## AlB₂NSb₂ (space group P3m1)
LDA+SOC results
remark: doubtful: it includes the strain energy of another functional's geometry
E_form: -0.03 eV/atom